First-principles data

Ti3Fe3Ge2Si (No. 189) was studied in r²SCAN, where its volume equals 13.7 Å³/atom.

Within r2SCAN+U, CrSnO2 (No. 194) is found to have a volume of 13.3 Å³/atom.

Ho2Pt (No. 62) was studied in r²SCAN, where its volume equals 24.3 Å³/atom.

Within r²SCAN, Sc3Mg3PtSi2 (No. 189) is found to have a volume of 18.9 Å³/atom.

Ag4SCl2 (No. 11) was studied in r2SCAN+rVV10, where its volume equals 21.8 Å³/atom.

Nb5Si3B (No. 193) was studied in r²SCAN, where its volume equals 14.8 Å³/atom.

La4RhGa3 (No. 25) was studied in r²SCAN, where its volume equals 26.7 Å³/atom.

Within r²SCAN, Rb3LaPu2O9 (P3m1) is found to have a volume of 16.8 Å³/atom.

Within r²SCAN, Sr2NiPdGa4 (No. 38) is found to have a volume of 20.9 Å³/atom.

Mg4Pt3Zn (No. 139) was studied in r²SCAN, where its volume equals 15.8 Å³/atom.

La6NiAs2 (No. 189) was studied in r2SCAN+rVV10, where its volume equals 27.5 Å³/atom.

CaYPt10 (No. 47) was studied in r²SCAN, where its volume equals 18.1 Å³/atom.